Calculated properties

With r²SCAN, we obtain for Sc4H11F (Cm) a heat of formation of -0.86 eV per atom.
With SevenNet-0 (machine-learned potential), we obtain for intermetallic Mn3PdNi4 (I4/mmm) (remark: doubtful: it relaxed to a cell whose proportions differ from the given one's by over 8%) a heat of formation of -0.09 eV per atom.
Calculations on Ni5MgAs (P4/mmm) with SevenNet-0 (machine-learned potential) yield a heat of formation of -0.18 eV per atom.
Calculations on Y4Sc3GaO12 (yttrium scandium gallium oxide) (P-1) with r²SCAN yield a heat of formation of -3.68 eV per atom.
Calculations on Fe5BiSe4 (iron bismuth selenide) (Immm) with r²SCAN (remark: not the ground state) yield a heat of formation of 0.07 eV per atom.
With optB88-vdW, we obtain for BaTlO3 (Pm-3m) a heat of formation of -1.59 eV per atom.
Calculations on Mn2C (manganese carbide) (P63/mmc) with vdW-DF-C09 yield a heat of formation of -0.18 eV per atom.
With BEEF-vdW, we obtain for Pd2AgCu3 (P4/mmm) a heat of formation of -0.08 eV per atom.
Calculations on MnCoN2 (manganese cobalt nitride) (I-42d) with PBEsol yield a heat of formation of -0.32 eV per atom.
With PBEsol, we obtain for intermetallic Pt5Rh2Al7 (Cmmm) a heat of formation of -0.96 eV per atom.
Calculations on Be2SnPbSb4 (I-4) with PET-OMAD-S (machine-learned potential) yield a heat of formation of 0.09 eV per atom.
Calculations on TaNiSi (tantalum nickel silicide) (Pnma) with GAM yield a heat of formation of -1.03 eV per atom.
Calculations on intermetallic Mo2RhNi (Pmmn) with OFR2 (remark: doubtful: it includes the strain energy of another functional's geometry) yield a heat of formation of -0.11 eV per atom.
Calculations on Sn6Ge5Pb (P3m1) with vdW-DF-cx (remark: doubtful: it includes the strain energy of another functional's geometry) yield a heat of formation of 0.14 eV per atom.
With PBEsol, we obtain for intermetallic Mn2Rh4NiPd (Cmmm) a heat of formation of -0.07 eV per atom.
With LDA, we obtain for PbMn2Cl6 (lead manganese chloride) (P-31m) (remark: doubtful: it includes the strain energy of another functional's geometry) a heat of formation of -1.09 eV per atom.
With PET-OMat-S (machine-learned potential), we obtain for intermetallic Hf3Rh4Ni (P4/mmm) a heat of formation of -0.72 eV per atom.
Calculations on CdSnSTe (R3m) with SevenNet-l3i5 (machine-learned potential) yield a heat of formation of -0.35 eV per atom.
With r²SCAN+rVV10, we obtain for Al2B3N3Sb2 (R3m) a heat of formation of -0.05 eV per atom.
With BLYP, we obtain for Pb2MgZnSe4 (lead magnesium zinc selenide) (Pmmm) (remark: doubtful: it includes the strain energy of another functional's geometry) a heat of formation of -0.60 eV per atom.
With r²SCAN, we obtain for NaCu2VS4 (sodium copper vanadium sulfide) (P-42m) a heat of formation of -0.89 eV per atom.
With SOGGA, we obtain for intermetallic Ta2Pt3 (Cmcm) a heat of formation of -0.66 eV per atom.
Calculations on CoNiRhSe4 (Cm) with PBEsol yield a heat of formation of -0.35 eV per atom.
Calculations on NbMo3S2Se6 (P-6m2) with rev-vdW-DF2 yield a heat of formation of -0.80 eV per atom.
With MACE-MPA-0 (machine-learned potential), we obtain for intermetallic FePtPdNi (P2/m) a heat of formation of -0.07 eV per atom.
With WC, we obtain for D022 niobium trialuminide (remark: doubtful: it includes the strain energy of another functional's geometry) a heat of formation of -0.43 eV per atom.
With mBEEF, we obtain for MnAu5Ag2 (I4/mmm) (remark: doubtful: it includes the strain energy of another functional's geometry) a heat of formation of -0.18 eV per atom.
Calculations on Cs2SiH6 (Fm-3m) with PBEsol yield a heat of formation of -0.26 eV per atom.
With PBEsol, we obtain for Mg7In (P-6m2) a heat of formation of -0.04 eV per atom.
Calculations on In2AlGa5P6Sb2 (Pm) with PBEsol yield a heat of formation of -0.22 eV per atom.
With SevenNet-0 (machine-learned potential), we obtain for trüstedtite (trinickel tetraselenide) a heat of formation of -0.33 eV per atom.
Calculations on Zn4CdS4Te (I4/m) with SevenNet-l3i5 (machine-learned potential) yield a heat of formation of -0.41 eV per atom.